First-principles data

Al2AsN in Cm, no. 8 was studied in BLYP, where its volume equals 16.2 Å³ per atom.